Calculated properties

Compound; Symmetry; Functional; Longitudinal modulus, as AMSET was given it [GPa]
ordered Mg₀.₄Cd₀.₂Zn₀.₄Se; Imm2; strained cells' stresses (r2SCAN+rVV10); 85